Simulation summary

Task: estimate the GGA-PBEsol result for the band of the bend of OH bonded to Si (mixed with the Si-O stretch of OH bonded to Si; motion of the slab's own bonds; the 2nd highest in wavenumber of 4 such; one mode per cell) at the reacting site before the step O-H* + SiMe3(NMe2) → O-SiMe2(NMe2)* + CH4 on amorphous SiO2 with 4.1 OH per nm² (1.5 nm² cell) (remark: such values missed their lab check in r2SCAN+rVV10; one small patch, and a learned potential made the glass).
Answer: harmonic wavenumber 1057 cm-1

Task: estimate the r²SCAN result for a fluorine interstitial defect next to an oxygen interstitial defect in Si-I (charge -1, Cs symmetry, local vibrational mode: the 2nd highest of 2).
Answer: harmonic wavenumber 668 cm-1, harmonic wavenumber (64-site cell, one k-point) 669 cm-1 and harmonic wavenumber (¹⁸O in place of ¹⁶O at the defect's O) 657 cm-1

Task: estimate the r²SCAN result for silicon incorporated on the hafnium sublattice next to a hydrogen interstitial defect in monoclinic HfO$_{2}$ (P2$_{1}$/c) (charge +1, C1 symmetry, local vibrational mode: the highest of 6, mainly a stretch of O-H) (remark: rough, as the stretch pulls hard on its neighbours).
Answer: harmonic wavenumber 3278 cm-1, harmonic wavenumber (D in place of the defect's H) 2390 cm-1 and harmonic wavenumber (¹⁸O in place of ¹⁶O at an O 0.99 Å from the defect's H) 3267 cm-1

Q: What does RPBE at r2SCAN's lattice give for interstitial N in 4H-SiC (P63mc) (4H polytype, charge +1, C1 but nearly Cs symmetry, local vibrational mode: the 2nd highest of 3, mostly of atoms other than the defect's N) (remark: may lie within the host's longitudinal optical band)?
A: The harmonic wavenumber is 982 cm-1.

Task: estimate the rev-vdW-DF2 result for the band of the rock of CH3 bonded to C (the higher in wavenumber of 2 such; 2 modes per cell) at the reacting site after the step N-H* + Hf(MeCp)2Me(OMe) → N-Hf(MeCp)2(OMe)* + CH4 on (0001)-oriented β-Si$_{3}$N$_{4}$ with 6.0 NH$_{2}$ and 6.0 NH surface species per nm² (1.5 nm² cell) (remark: such values missed their lab check in r2SCAN+rVV10; the product may have lower forms).
Answer: harmonic wavenumber (intensity-weighted mean) 1011 cm-1

Task: estimate the GGA-PBEsol result for the band of the As-H stretch of AsH bonded to three Ga (6 modes per cell) on GaAs(110) surface with each top-layer Ga capped by one OH and each top-layer As by one H (1.4 nm² cell).
Answer: harmonic wavenumber (intensity-weighted mean) 2143 cm-1

Q: What does r2SCAN+rVV10 give for the band of the antisymmetric C-H stretch of CH3 bonded to N (the higher in wavenumber of 2 such; 3 modes per cell) at the reacting site after the step Si-H* + Hf(NMe2)4 → Si-Hf(NMe2)3* + HNMe2 on Si$_{0.5}$Ge$_{0.5}$(100)-(2×1) at 1 ML H coverage (one H on each dimer atom) (1.2 nm² cell) (remark: one random arrangement of the alloy; the product may have lower forms)?
A: The harmonic wavenumber (intensity-weighted mean) is 3082 cm-1, the anharmonic wavenumber (Morse estimate) is 2951 cm-1 and the harmonic wavenumber with D in place of H is 2281 cm-1.

Task: estimate the PBEsol at r2SCAN's lattice result for carbon incorporated on the oxygen sublattice next to calcium incorporated on the aluminum sublattice in corundum (Al$_{2}$O$_{3}$) (charge +1, C1 symmetry, local vibrational mode: the 2nd highest of 2) (remark: its lab check passed, but had no case like this).
Answer: harmonic wavenumber (80-site cell, one k-point) 933 cm-1

Task: estimate the HSE06 at r2SCAN's lattice result for a native aluminum interstitial in wurtzite AlN (charge +1, Cs symmetry, local vibrational mode: the only one, mostly of atoms other than the defect's Al) (remark: may lie within the host's longitudinal optical band).
Answer: harmonic wavenumber (72-site cell) 897 cm-1

Q: What does r²SCAN give for Si on In's site next to a vacancy of In in zinc-blende InP (F-43m) (charge -2, Cs symmetry, local vibrational mode: the 4th highest of 6 found about its light atoms, mostly of atoms other than the defect's Si, in a phonon gap) (remark: its lab check passed, but had no case like this; further local modes may be missing)?
A: The harmonic wavenumber is 238 cm-1 and the harmonic wavenumber (³⁰Si in place of ²⁸Si at the defect's Si) is 237 cm-1.